DFT results

Formula	Case	Theory	Remark	Barrier height from the adsorbed reactant to the transition state [eV]
reaction IrCp(CO)2* → IrCp(CO)* + CO* on Ir(111) precovered with 5.6 CO per nm²	cell cross-section 1.61 nm^2	rev-vdW-DF2	this method missed its lab check on clean surfaces' barriers; an adsorbate's ring lies on the surface, and has nearly left its metal	0.21
reaction Al(iPr-amd)(C2H5)* → Al(C2H5)* + iPr-amd* on Al/Cu-terminated η2-CuAl(001) (axes b < c < a)	iPr-amd: N,N'-diisopropylacetamidinate	optB88-vdW//rev-vdW-DF2	the same calculation in rev-vdW-DF2 missed its lab check; a much lower path may exist	1.27